Computed values

Task: estimate the rev-vdW-DF2//r2SCAN+rVV10 result for the reaction [C4H10O3P]H* + Hf(NMe2)4 → [C4H10O3P]Hf(NMe2)3* + HNMe2 (Hf(NMe2)4 = tetrakis(dimethylamido)hafnium) at a full inhibitor layer of butylphosphonic acid (bound by BuPO3H2 → PC4H10O3* + ½ H2; 5.7 per nm²), less one molecule per cell, on clean (0001) surface of ruthenium (1.57 nm² cell) (remark: not checked against measurements; a lower path may exist; an inhibitor lifts off the surface, over an unknown barrier; from a constrained structure, not a true saddle; the reference layer relaxed to a lower form).
Answer: ETS relative to the separated reactants 0.56 eV and activation barrier from the adsorbed state 1.11 eV

Task: estimate the r2SCAN+rVV10 result for the reaction [C8H11O2Si]* + Ru(tmm)(CO)3 → [C8H11O2Si]Ru(tmm)(CO)2* + CO (Ru(tmm)(CO)3 = tricarbonyl(trimethylenemethane)ruthenium) at a full inhibitor layer of trimethoxy(phenyl)silane (bound by SiPh(OMe)3 + H* → SiC8H11O2* + CH4O; 2.1 per nm²) on amorphous SiO2 with 4.1 OH/nm² (1.45 nm² cell) (remark: not checked against measurements; an unconfirmed saddle; one patch of a glass that a learned potential made; the slab has a lower form).
Answer: ETS relative to the separated reactants 1.14 eV and activation barrier from the adsorbed state 1.82 eV

Task: estimate the optB88-vdW//r2SCAN+rVV10 result for the reaction Ru(tmm)(CO)3 → Ru(tmm)(CO)2* + CO (Ru(tmm)(CO)3 = tricarbonyl(trimethylenemethane)ruthenium) at a full inhibitor layer of benzenethiol (bound by PhSH + NH2* → C6H5S* + NH3; 3.4 per nm²), less one molecule per cell, on non-crystalline Si3N4 with 4.3 surface NH2 and 4.3 surface NH per square nanometer (1.16 nm² cell) (remark: not checked against measurements; an unconfirmed saddle; its edge-sharing tetrahedra may be unusually reactive; one patch of a glass that a learned potential made; the slab has a lower form).
Answer: ETS relative to the separated reactants 1.36 eV, activation barrier from the adsorbed state 2.06 eV and change in transition-state energy due to the inhibitor (inhibited − uninhibited, most favorable site on each) 0.66 eV

Q: What does rev-vdW-DF2//r2SCAN+rVV10 give for the reaction [C4H7O]* + Ru(tmm)(CO)3 → [C4H7O]Ru(tmm)(CO)2* + CO (Ru(tmm)(CO)3 = tricarbonyl(trimethylenemethane)ruthenium) at a full inhibitor layer of butanal (bound by butanal → C4H7O* + ½ H2; 4.0 per nm²) on clean (110) surface of tungsten (1.48 nm² cell) (remark: not checked against measurements; from a constrained structure, not a true saddle)?
A: The ETS relative to the separated reactants is 2.96 eV and the activation barrier from the adsorbed state is 3.28 eV.

Task: estimate the rev-vdW-DF2//r2SCAN+rVV10 result for the reaction [C2H5S]* + MoO2Cl2 → Cl* + [C2H5S]MoO2Cl at a full inhibitor layer of ethanethiol (bound by EtSH + OH* → C2H5S* + H2O; 4.5 per nm²) on amorphous Al2O3 with 7.2 OH/nm² (1.11 nm² cell) (remark: not checked against measurements; one patch of a glass that a learned potential made; the slab has a lower form).
Answer: ETS relative to the separated reactants -0.34 eV, activation barrier from the adsorbed state 0.49 eV, reaction energy from the separated reactants to the adsorbed products -0.91 eV and ΔE_rxn (separated reactants → separated products) -0.19 eV

Q: What does r2SCAN+rVV10 give for the reaction Ru(EtCp)(dmpd) → Ru(EtCp)* + dmpd* (Ru(EtCp)(dmpd) = (2,4-dimethylpentadienyl)(ethylcyclopentadienyl)ruthenium) at a full inhibitor layer of ethanol (bound by EtOH → C2H5O* + ½ H2; 6.7 per nm²) on pristine TiN(100) (1.78 nm² cell) (remark: not checked against measurements; a surface atom is drawn up, over an unknown barrier; from a constrained structure, not a true saddle)?
A: The ETS relative to the separated reactants is 6.63 eV, the activation barrier from the adsorbed state is 7.17 eV and the change in transition-state energy due to the inhibitor (inhibited − uninhibited, most favorable site on each) is 6.54 eV.

Q: What does r2SCAN+rVV10 give for the reaction [I]* + Hf(NMe2)4 → NMe2* + [I]Hf(NMe2)3 (Hf(NMe2)4 = tetrakis(dimethylamido)hafnium) at a full inhibitor layer of iodoethane (bound by EtI → C2H5* + I*; 2.7 per nm²) on clean (111) surface of copper (1.48 nm² cell) (remark: not checked against measurements; from a constrained structure, not a true saddle)?
A: The ETS relative to the separated reactants is 0.73 eV and the activation barrier from the adsorbed state is 1.48 eV.

Task: estimate the r2SCAN+rVV10 result for the reaction O-H* + HfCp2Cl2 → O-Hf(C5H5)2Cl* + HCl (HfCp2Cl2 = dichlorobis(cyclopentadienyl)hafnium) at a full inhibitor layer of acetylacetone (enol) (bound by Hacac + OH* → C5H7O2* + H2O; 3.3 per nm²), less one molecule per cell, on amorphous HfO2 with 6.7 OH/nm² (1.19 nm² cell) (remark: not checked against measurements; a higher saddle may lie on the way; from a constrained structure, not a true saddle; one patch of a glass that a learned potential made; the true top may be higher).
Answer: ETS relative to the separated reactants 2.48 eV, activation barrier from the adsorbed state 3.16 eV and change in transition-state energy due to the inhibitor (inhibited − uninhibited, most favorable site on each) 3.04 eV